Calculations on CdSnAsSb (R3m, no. 160) (under uniaxial strain of +1.5% in the [0001] direction) with rSCAN yield a density of states within about 0.2 eV of the Fermi level of 0.046 states/eV per atom, an energy relative to the unstrained cell of 1.314 meV/atom and a uniaxial stress, positive in tension of 0.975 GPa. Calculations on Ti2VAu (P4/mmm) with rSCAN (remark: doubtful: the average over energy may be far from the value at the Fermi level itself, and can even change the other way) yield a density of states within about 0.2 eV of the Fermi level of 1.010 states/eV per atom. Calculations on Cd₄Al (Immm, no. 71) with WC (remark: doubtful) yield a density of states within about 0.2 eV of the Fermi level of 0.327 states/eV per atom. With GW (G₀W₀@PBEsol), we obtain for V4Mo (R-3m) a density of states within about 0.2 eV of the Fermi level of 1.385 states/eV per atom. Calculations on alpha-ZrSi (Pnma) with HSEsol yield a density of states within about 0.2 eV of the Fermi level of 0.187 states/eV per atom. With r2SCAN+SOC, we obtain for BaCaAg₂Zn₂ (P-3m1, no. 164) a density of states within about 0.2 eV of the Fermi level of 0.601 states/eV per atom. With rev-vdW-DF2, we obtain for Mg₂Sc₂Au₃Zn (P-4m2, no. 115) a density of states within about 0.2 eV of the Fermi level of 0.532 states/eV per atom. Calculations on Zr₂TiSe₆ (C2/m, no. 12) with rev-vdW-DF2 yield a density of states within about 0.2 eV of the Fermi level of 0.152 states/eV per atom. Calculations on YAg₄Al (F-43m, no. 216) with revTPSS (remark: doubtful: the average over energy may be far from the value at the Fermi level itself, and can even change the other way) yield a density of states within about 0.2 eV of the Fermi level of 0.184 states/eV per atom. With revTPSS, we obtain for TiTaCr₄ (F-43m, no. 216) a density of states within about 0.2 eV of the Fermi level of 0.613 states/eV per atom. With HSE06, we obtain for La₂ZnIn (Pmm2, no. 25) a density of states within about 0.2 eV of the Fermi level of 0.887 states/eV per atom and a mean Fermi velocity of 2.839 10⁵ m/s. Calculations on Pd₂In₃ (P-3m1, no. 164) (-0.8% (0001) biaxial strain) with r2SCAN yield a density of states within about 0.2 eV of the Fermi level of 0.272 states/eV per atom.